Calculated properties

Compound  Symmetry  System  Method  Remark  Result
rutile GeO2  -  rhodium on the germanium site, charge 0, spin 1/2, about D2h symmetry, nucleus: Ge with 6 O at 1.86 to 1.91 Å, 3.45 Å from the atom with the most spin, mean of 4 alike  HSE06  -  quadrupole coupling eQVzz/h of ⁷³Ge 17.6 MHz; field-gradient asymmetry η 0.65; net spin on the atom (in its Voronoi cell) -0.001 electrons; net s spin on the atom (in its PAW sphere) -0.001 electrons; net p spin on the atom (in its PAW sphere) -0.001 electrons
monoclinic ZrO2  -  germanium on the zirconium site complexed with germanium on the zirconium site, charge -1, spin 1/2, about C1 symmetry, nucleus: Ge with 5 O at 1.85 to 1.97 Å, part of the defect, 4.15 Å from the atom with the most spin  DD-PBE0 on HSE06 geometries  this charge is never the stable one  quadrupole coupling eQVzz/h of ⁷³Ge -26.5 MHz; net spin on the atom (in its Voronoi cell) 0.001 electrons
β-Si3N4  P63/m  B on Si's site next to Ge on Si's site, charge 0, spin 1/2, about Cs symmetry, nucleus: Ge with 4 N at 1.81 to 1.89 Å, part of the defect, 1.89 Å from the atom with the most spin  DD-PBE0 on HSE06 geometries  -  quadrupole coupling eQVzz/h of ⁷³Ge 17.1 MHz; net spin on the atom (in its Voronoi cell) -0.005 electrons
2H-AlN  -  hafnium on the aluminum site complexed with germanium on the aluminum site, charge -1, spin 1/2, about Cs symmetry, nucleus: Ge with 3 N at 1.99 to 2.00 Å and 1 Hf at 2.59 Å, part of the defect, 2.59 Å from the atom with the most spin  DD-PBE0 on HSE06 geometries  -  quadrupole coupling eQVzz/h of ⁷³Ge 62.6 MHz; net spin on the atom (in its Voronoi cell) 0.169 electrons